Simulation summary

Task: estimate the r2SCAN meta-GGA result for Ti3Se5 (P-1).
Answer: 3d-projected electron count per Ti site in the occupied bands 2.7, centre of gravity of the occupied Ti 3d states with respect to the Fermi energy -2.89 eV, 4p-projected electron count per Se site in the occupied bands 4.5 and centre of gravity of the occupied Se 4p states with respect to the Fermi energy -3.57 eV

Task: estimate the r2SCAN meta-GGA result for Sn2B2O5 (P1).
Answer: 2p-projected electron count per O site in the occupied bands 4.9 and band center ε_2p − E_VBM of occupied O states -4.48 eV

Q: What does r2SCAN+rVV10 give for Zr2InBi2 (P4/mbm)?
A: The 4d-projected electron count per Zr site in the occupied bands is 3.2, the centre of gravity of the occupied Zr 4d states with respect to the Fermi energy is -1.90 eV, the 5s-projected electron count per In site in the occupied bands is 1.4, the centre of gravity of the occupied In 5s states with respect to the Fermi energy is -5.36 eV, the 5p-projected electron count per In site in the occupied bands is 1.9 and the 6s-projected electron count per Bi site in the occupied bands is 1.6.

Task: estimate the r2SCAN meta-GGA result for Zr3NbO (Pm-3m).
Answer: 4d-projected electron count per Zr site in the occupied bands 2.9, centre of gravity of the occupied Zr 4d states with respect to the Fermi energy -1.99 eV, 4d-projected electron count per Nb site in the occupied bands 4.3, centre of gravity of the occupied Nb 4d states with respect to the Fermi energy -1.53 eV, 2p-projected electron count per O site in the occupied bands 4.8 and centre of gravity of the occupied O 2p states with respect to the Fermi energy -7.39 eV